Crystal; Case; Functional; Remark; Average bond-vector distortion on doping, cation layer 1 counted from the dopant side [Å]; Average bond-vector distortion on doping, cation layer 2 counted from the dopant side [Å]; Average bond-vector distortion on doping, cation layer 3 counted from the dopant side [Å]; Average bond-vector distortion on doping, cation layer 4 counted from the dopant side [Å]; Average bond-vector distortion on doping, cation layer 5 counted from the dopant side [Å]; Average bond-vector distortion on doping, cation layer 6 counted from the dopant side [Å]
unsupported 6-cation-layer (100) slab cleaved from ferroelectric o-ZrO₂ (Pca21); polar axis c, 1×2 cell, bare, doped with 1 Sr for Zr and 1 O vacancy per 51 Å² cell, dopants in the outermost cation layer; r2SCAN+rVV10; not checked against measurements; 0.77; 0.47; 0.21; 0.08; 0.06; 0.04
unsupported 6-cation-layer ZrO₂ (001) slab cleaved from the monoclinic P21/c phase; 2×1 cell, bare, doped with 2 Dy for Zr and 1 O vacancy per 54 Å² cell, dopants in the outermost cation layer; r2SCAN+rVV10; not checked against measurements; 0.66; 0.30; 0.14; 0.07; 0.05; 0.04